Computed values

Ga8TeSe7 in P3m1 by optB88-vdW (remark: doubtful: it includes the strain energy of another functional's geometry) → formation energy -0.54 eV/atom
BeZn2S2Se in Imm2 by DFT-PBEsol → hole mass (harmonic mean over directions) 0.388 m_e, shear modulus (Hill average) 40.11 GPa, Young's modulus (Hill average) 103.0 GPa, Poisson's ratio (Hill average) 0.283, longitudinal speed of sound in a polycrystal 5.581 km/s